Calculated properties

compound; symmetry; functional; remark; directional harmonic mean hole mass ⟨1/m_h*⟩⁻¹ [m0]
Mg2 O4 Ti1; P4_322; DFT-PBEsol; doubtful; 1.770